| compound | symmetry | system | theory | remark | result |
|---|---|---|---|---|---|
| monoclinic HfO2 | P21/c | N on O's site next to Sc on Hf's site, charge +1, spin 1/2, on the O site with 3 Hf at a mean 2.08 Å, about C1 symmetry, nucleus: O with 1 N at 1.39 Å, 2 Hf at 2.25 to 2.26 Å and 1 Sc at 2.26 Å, 1.39 Å from the atom with the most spin | r2SCAN on HSE06 geometries | - | ¹⁷O quadrupole coupling constant -11.8 MHz; site spin magnetisation (Voronoi-cell integration) 0.114 electrons |
| monoclinic ZrO2 | #14 | germanium at the zirconium position adjacent to strontium at the zirconium position (Ge_{Zr}–Sr_{Zr}), charge -1, spin 1/2, about C1 symmetry, nucleus: O with 3 Zr at 2.05 to 2.18 Å, 2.72 Å from the atom with the most spin | DD-PBE0 on HSE06 geometries | this charge is never the stable one; the sign means little, as η is near 1 | ¹⁷O quadrupole coupling constant -0.64 MHz |
| rutile GeO2 | - | fluorine at the oxygen position adjacent to a vacancy on the oxygen sublattice (F_{O}–V_{O}), charge 0, spin 1/2, about C2v symmetry, nucleus: O with 3 Ge at 1.84 to 1.99 Å, 1.99 Å from the atom with the most spin, mean of 4 alike | r2SCAN on HSE06 geometries | - | ¹⁷O quadrupole coupling constant 7.36 MHz; site spin magnetisation (Voronoi-cell integration) 0.048 electrons |
| alpha-Al2O3 | #167 | chlorine at the oxygen position adjacent to germanium at the aluminum position (Cl_{O}–Ge_{Al}), charge +1, spin 1/2, about C1 symmetry, nucleus: O with 3 Al at 1.86 to 1.97 Å and 1 Ge at 2.21 Å, 2.21 Å from the atom with the most spin | HSE06 | this charge is never the stable one; the sign means little, as η is near 1 | ¹⁷O quadrupole coupling constant -2.05 MHz; asymmetry parameter of the electric-field-gradient (EFG) tensor 0.97 |
| MgO | - | gallium at the magnesium position adjacent to a vacancy on the magnesium sublattice (Ga_{Mg}–V_{Mg}), charge +2, spin 3/2, about C2v symmetry, nucleus: O with 6 Mg at 2.07 to 2.16 Å, 2.93 Å from the atom with the most spin, mean of 4 alike | r2SCAN on HSE06 geometries | - | ¹⁷O quadrupole coupling constant -0.85 MHz; site spin magnetisation (Voronoi-cell integration) 0.042 electrons |
| HfSiO4 | I41/amd | P on Si's site next to Ti on Hf's site, charge -2, spin 1/2, about C1 symmetry, nucleus: O with 1 Si at 1.62 Å, 1 Ti at 2.11 Å and 1 Hf at 2.21 Å, 2.11 Å from the atom with the most spin | HSE06 | the sign means little, as η is near 1 | ¹⁷O quadrupole coupling constant 2.78 MHz; asymmetry parameter of the electric-field-gradient (EFG) tensor 0.94 |
| HfZrO4 | #7 | chromium at the hafnium position (Cr_{Hf}), polar orthorhombic phase, Hf and Zr in alternate (001) planes, charge -1, spin 3/2, about C1 symmetry, nucleus: O with 1 Cr at 2.05 Å, 1 Zr at 2.12 Å and 1 Hf at 2.13 Å, 2.05 Å from the atom with the most spin | r2SCAN on HSE06 geometries | the sign means little, as η is near 1 | ¹⁷O quadrupole coupling constant -2.37 MHz |
| monoclinic Ga2O3 | - | gold at the gallium position (Au_{Ga}), charge -1, spin 1/2, on the Ga site with 6 O at a mean 2.00 Å, about C1 symmetry, nucleus: O with 2 Ga at 1.80 Å and 1 Au at 2.09 Å, 2.09 Å from the atom with the most spin | r2SCAN on HSE06 geometries | - | ¹⁷O quadrupole coupling constant 7.41 MHz; site spin magnetisation (Voronoi-cell integration) 0.085 electrons |